Simulation summary

## rock-salt ZnTe
DFT-PBEsol results
density of states within about 0.4 eV of the Fermi energy: 0.458 states/eV per atom

## MoWAg2CuAl3 (Pm), 2 + 2 superlattice
PET-MAD-S 1.6 (machine-learned potential) results
VRH shear modulus G: 56.43 GPa
Hill-averaged Young's modulus: 151.3 GPa
ν$_{H}$: 0.341
polycrystalline longitudinal sound velocity: 5.162 km s⁻¹
isotropic aggregate V$_{S}$: 2.535 km s⁻¹
Debye temperature Θ$_{D}$ from the average sound velocity: 342.7 K

## WFePt2 (P4/mmm)
PET-OMat-S (machine-learned potential) results
elastic stiffness constant C$_{44}$: 124.1 GPa
ν$_{H}$: 0.282
polycrystalline longitudinal sound velocity: 4.618 km s⁻¹
isotropic aggregate V$_{S}$: 2.545 km s⁻¹
Debye temperature Θ$_{D}$ from the average sound velocity: 343.6 K

## Au$_{8}$CuAgIn$_{2}$ (#47), superlattice, 1/1 stacking
mBEEF results
remark: doubtful: it includes the strain energy of another functional's geometry
formation energy from the elements: -0.10 eV atom⁻¹

## rutile WO$_{2}$ (#136)
WC results
density of states within about 0.4 eV of the Fermi energy: 0.305 states/eV per atom

## ZrVCN (#51)
HSE03+SOC results
calculated E$_{g}$: 0.00 eV

## ZrPdPtGe$_{2}$ (#119)
DFT-r2SCAN results
calculated E$_{g}$: 0.00 eV

## La4MgAgPb2 (P4/mmm), 1 + 1 superlattice
PET-MAD-S 1.6 (machine-learned potential) results
VRH shear modulus G: 9.32 GPa
Hill-averaged Young's modulus: 26.24 GPa
ν$_{H}$: 0.408
polycrystalline longitudinal sound velocity: 2.852 km s⁻¹
isotropic aggregate V$_{S}$: 1.126 km s⁻¹
Debye temperature Θ$_{D}$ from the average sound velocity: 120.8 K

## Co$_{2}$CuAl$_{2}$ (#107)
rev-vdW-DF2 results
remark: doubtful: it includes the strain energy of another functional's geometry
formation energy from the elements: -0.38 eV atom⁻¹

## MgZnPb2Bi4 (P4/mmm), 1 + 1 superlattice
MS-B86bl results
remark: doubtful: it includes the strain energy of another functional's geometry
formation energy from the elements: 0.05 eV atom⁻¹

## VNiSi (P63/mmc)
RPA@r2SCAN results
formation energy from the elements: -0.45 eV atom⁻¹

## FeCo$_{2}$Ni$_{2}$ (#83), superlattice, 1/1 stacking
AM05+SOC results
density of states within about 0.4 eV of the Fermi energy: 1.079 states/eV per atom
highest spin magnetic moment among all atomic sites: 2.640 Bohr magnetons
largest magnitude of the atomic orbital moment μ$_{L}$: 0.075 Bohr magnetons

## NaCuMnSe$_{2}$ (#156)
DFT (LDA) results
remark: doubtful: it includes the strain energy of another functional's geometry
formation energy from the elements: -0.35 eV atom⁻¹

## ScTi$_{2}$Co (#11)
optB88-vdW results
density of states within about 0.4 eV of the Fermi energy: 1.285 states/eV per atom

## Hg$_{5}$ZnS$_{2}$Te$_{4}$ (#156)
DFT-PBEsol results
formation energy from the elements: -0.18 eV atom⁻¹

## CsBaSb (#129)
PET-OMAD-S (machine-learned potential) results
formation energy from the elements: -0.76 eV atom⁻¹